formula	space group	system	method	remark	result
C2* decomposition to 2 C* over HfN(100) with mixed Hf–N termination	-	-	harmonic transition-state theory on rev-vdW-DF2	this method missed its lab check on barriers; the program warned about an electronic state	log10 kf(200 °C) in s⁻¹ -18.2; log10 kf(300 °C) in s⁻¹ -12.9; log10 kf(400 °C) in s⁻¹ -9.1; log10 kb (s⁻¹ per site, unit coverages) at 300 °C -0.8
gas-phase ion-pair process e⁻ + ZrF(OH)2 → ZrF(OH)⁺ + OH⁻ + e⁻	-	-	B2GP-PLYP-D3(BJ)//ωB97X-D3(BJ)	not checked against measurements	thermochemical reaction threshold ΔE(0 K) 10.69 eV
4H-SiC(0001) covered with H	-	reaction H* + H* → H2(g) (recombinative desorption) at two neighbouring top atoms (Si-H and Si-H), 0.98 nm² cell	r2SCAN+rVV10	not checked against measurements; a structure isn't fully relaxed; its electronic state is in doubt	reaction energy with products still adsorbed 3.14 eV; energy of desorption of the gaseous product 0.03 eV
amorphous In-Ga-Zn oxide (In:Ga:Zn = 1:3:6)	-	Ga atom (neighbours O at 1.85, 1.87, 1.99 and 2.30 Å; nearest metal Ga at 2.61 Å; 4.3 Å from the defect) at an O vacancy holding one H (charge 0; as H on metal; the missing O was bonded to 1 Ga and 3 Zn; nearest metals Zn at 1.5 Å, Ga at 2.1 Å, Zn at 2.6 Å, Zn at 3.1 Å and Ga at 3.2 Å)	LAK on r2SCAN geometries	a learned potential made the glass; this form is never the stable one in HSE06	Ns↑ − Ns↓ in the atom's PAW sphere 0.066 electrons; atomic p spin population (PAW sphere) 0.073 electrons; d-orbital spin population in the atom's PAW sphere 0.011 electrons
gaseous isopropoxodimethylindium (InMe2(OiPr))	-	C atom (bonded to H, O and 2 C), isolated molecule	HSE06 ΔSCF on r2SCAN+rVV10 geometries	its lab check passed, but lacked some of these elements	binding energy Eb of the carbon 1s level with respect to the vacuum level on a scale anchored to one measured peak 291.36 eV; ΔBE(C 1s) vs. gas-phase CH4 (reference C bonded to 4 H) 0.52 eV
m-HfO2	-	In–S defect pair (In_Hf–S_O), charge +3, at a 4-fold site of O, C1 symmetry	RPBE at r2SCAN's lattice	-	mean S–O distance (defect S to 2 O neighbours) 1.627 Å
Si(CH3)2(OH)–CH3 + HF (aqueous Si–C cleavage, low-k organosilicate cluster model)	-	3 further explicit waters, etchant at 1 mol/L, dissociative path	DLPNO-CCSD(T)/CBS//B3LYP-D4 plus ωB97M-V/SMD solvation	this method missed its lab check	G(reactant complex) − G(separated reactants) at 25 °C 24.5 kJ mol⁻¹; Gibbs energy of the first transition state relative to the separated reactants (Si-C breaks and H transfer, 25 °C) 169.1 kJ/mol; G_rel of the intermediate (bond cleaved without replacement, T = 25 °C, isolated reactants as zero) 124.0 kJ mol⁻¹; ΔG‡(TS2) with respect to the separated reactants for Si–F bond formation at 25 °C 151.0 kJ mol⁻¹; free energy of the product complex with respect to the isolated reactants at 25 °C -102.2 kJ mol⁻¹
diamond-cubic Ge	Fd-3m, #227	Ti at an interstitial site, in its lowest form at each charge	DD-r2SCAN	-	diagonal component of the isotropic elastic dipole tensor, P11 = P22 = P33 (charge state +1, EF at VBM, positive for lattice expansion) 6.4 eV
gaseous GaH2(SiMe3)⁻	-	doublet, anion of: dihydrido(trimethylsilyl)gallium	ωB97X-D3(BJ)	-	q_Hirshfeld(Ga) -0.20 e; Hirshfeld charge per terminal H on the central Ga atom -0.21 e; Hirshfeld charge on the trimethylsilyl ligand -0.37 e; Hirshfeld spin population on the Ga atom 0.74; Hirshfeld spin population ρ_spin of each single-atom H substituent on the central Ga 0.04; Hirshfeld spin population on the trimethylsilyl ligand 0.19
melt-quenched amorphous InGaZnO4 (quench rate 270 K/ps)	-	O atom (bonded to 1 In, 2 Ga and 1 Zn at 1.87 to 2.23 Å), defect-free, quenched sample 5	LAK on r2SCAN geometries	such values missed their lab check; a learned potential made the glass	¹⁷O quadrupole coupling constant (C_Q) 2.79 MHz
Si-Si scission by F⁻(aq) (Si model cluster: Si(SiH3)(OH)2-SiH3)	-	3 further explicit waters, etchant at 1 mol/L, associative path	PBE0-D3(BJ)/SMD//B3LYP-D4	this method missed its lab check	free energy of the product complex with respect to the isolated reactants at 25 °C -70.7 kJ mol⁻¹
amorphous In-Ga-Zn oxide (In:Ga:Zn = 1:2:1)	-	O atom (bonded to 1 In and 2 Ga; 3.21 Å from the defect) at interstitial H (charge -1; as a hydroxyl; nearest metals Ga at 2.3 Å, In at 2.4 Å, Ga at 2.6 Å, Zn at 2.6 Å and In at 2.6 Å)	DFT (r2SCAN)	not checked against measurements; a learned potential made the glass; metals trap two of the electrons, and in HSE06 such forms are almost never as stable as charge +1; includes a lasting rearrangement of the glass; without the cell's charged background, about 0.2 eV higher per unit of positive charge; with the core hole its sign may differ	O 1s XPS binding energy shift (initial-state approximation) referenced to the mean of all O sites in the defect-free film 0.40 eV; change in the atom's initial-state O 1s binding energy on introducing the defect -0.16 eV
oxygen interstitial defect in amorphous In-Ga-Zn oxide of metal composition In:Ga:Zn = 2:1:3	-	at a site where it rests at charge 0 as a peroxide ion, with O bonded to In at 2.09 Å, In at 2.19 Å, and O bonded to In at 2.20 Å, Zn at 2.24 Å	HISS	a learned potential made the glass; not checked against measurements, and a related check on crystals missed; one site in one model	Ec − ε(0/2-) 1.30 eV; ε(0/2-) − Ev 1.86 eV
single W adatom on Ru(0001) with 0.25 ML Ni substituted into the top layer	-	-	DFT-PBEsol	not checked against measurements; the added element's arrangement is assumed	adatom migration barrier for hopping in the most favorable direction 0.828 eV
methylated a-SiO2 slab modeling SiOCH, bearing 2.8 Si-CH3 groups and 1.4 OH groups per nm²	-	TiBr4 adsorbed, 1.45 nm² cell	transition-state theory on r2SCAN+rVV10	not checked against measurements; one patch of a glass that a learned potential made; the slab may have a lower form	Ea(molecular desorption, 250 °C) in the Arrhenius rate law 0.46 eV; log10 of the attempt frequency for molecular desorption in s⁻¹ at 250 °C 17.5; lg(k_des/s⁻¹), molecular desorption, T = 150 °C 11.9; lg(k_des/s⁻¹), molecular desorption, T = 250 °C 13.0
gas-phase bond fission of AsH3 yielding AsH2 + H	-	-	B2GP-PLYP-D3(BJ)//ωB97X-D3(BJ)	not checked against measurements	dissociation energy at 0 K 3.03 eV
trigonal Ta2C	P-3m1, #164	vacancy-mediated migration of Si, on Ta's site, paired with a vacancy of Ta	optB86b-vdW on r2SCAN geometries	not checked against measurements	impurity–vacancy binding energy (positive if attractive) 0.98 eV
gaseous ScI	-	name: scandium monoiodide	PBE0-D3(BJ)//ωB97X-D3(BJ)	not checked against measurements; a ground state's spin is unsure; probably a little low, as the bonds to iodine come out too short	EA (vertical) 1.10 eV
amorphous Ta39Al14N47 with one Ta atom replaced by Rh	-	mean over sites	RPBE on r2SCAN geometries	not checked against measurements; a learned potential made the glass; some hops don't start from their lowest state; only 2 sites gave a value; sites were chosen for an easy hop of the host's atom	energy gained on bringing a Ta vacancy from far away to a neighbouring site -0.94 eV; excess activation energy of vacancy-mediated hopping over Ta's own (hop barrier difference less vacancy binding) 0.77 eV
attack of OH⁻ in water that breaks the Si-Si bond of Si(OSiH3)(SiH3)2-SiH3 (a model cluster for native-oxide-covered silicon)	-	3 further explicit waters, etchant at 1 mol/L, associative path	LC-ωPBE-D3(BJ)/SMD//B3LYP-D4	this method missed its lab check; in ωB97M-V/SMD it lies below a neighboring minimum, so is no barrier from that side	free energy of TS1 (Si–O formation with H transfer) relative to the isolated reactants at 25 °C 35.6 kJ mol⁻¹; G_rel of the 3rd TS (H transfer, T = 25 °C, zero at separated reactants) 23.9 kJ mol⁻¹
MeOH adsorbed on hydroxylated β-Ga2O3(010), with 5.8 terminal OH and 5.8 bridging OH per nm²	-	coverage 0.73 per nm², intact	r2SCAN+rVV10	not checked against measurements	adsorption energy E_ads (negative = exothermic) -1.10 eV
process TeF4(g) + e⁻ → TeF3(g) + F⁺(g) + 2e⁻	-	-	ωB97M-V//ωB97X-D3(BJ)	not checked against measurements	thermochemical reaction threshold ΔE(0 K) 21.76 eV
hexagonal MoP	P-6m2, #187	Cu substituting for P, rich limits set by the pure elements or spontaneous vacancies, ignoring other compounds	optB86b-vdW on r2SCAN geometries	not checked against measurements	defect formation energy of dissolved Cu, Mo-rich chemical potentials, bulk Cu reference 1.16 eV; defect formation energy of dissolved Cu, P-rich chemical potentials, bulk Cu reference 2.53 eV
cubic In2O3	-	Ca substituting for In, C2-symmetric In site, charge -1, no free-carrier scattering, 1e20 defects/cm³	r2SCAN + T-matrix and Boltzmann transport	this method missed its lab check on dopants that give free carriers; the defect's scattering is probably a little low	reduction in lattice thermal conductivity at 300 K 4.4 %; excess thermal resistivity at 300 K 3.4 m K/kW